rev-vdW-DF2 gives a neutral missing hafnium atom (VHf) (3-fold site) in trigonal Hf2 S1 Se1 Te2 (P3m1, no. 156) (24 atoms per supercell) a DOS within ~0.4 eV of EF of 0.237 states/eV per atom.
r2SCAN gives neutral antisite magnesium on the tin sublattice (MgSn) in L12 Mg₃Sn (32 atoms per supercell) (remark: doubtful) a DOS within ~0.4 eV of EF of 0.395 states/eV per atom.
PBEsol gives a neutral Ta vacancy (3-fold site) in Ta3AlC2 (P63/mmc) (48-atom cell) a DOS within ~0.4 eV of EF of 0.259 states/eV per atom.
RPBE predicts that titanium-site zirconium (ZrTi) in orthorhombic Si1 Ti1 (Cmmm, no. 65) (x_Zr = 25%) has a DOS within ~0.4 eV of EF of 0.628 states/eV per atom.